Calculated properties

HSE06 on r2SCAN geometries predicts that an O atom (bonded to 1 In and 2 Ga; 3.28 Å from the defect) at interstitial H (charge +1; as a hydroxyl; nearest metals Ga at 2.4 Å, Ga at 2.5 Å, In at 2.7 Å, Ga at 2.8 Å and In at 3.5 Å) in a-InGaZnO4 (low density, 5.53 g/cc) (remark: such values missed their lab check; a learned potential made the glass; the sign means little, as η is near 1) has a ¹⁷O quadrupole coupling C_Q (eQV_zz/h) of 3.79 MHz.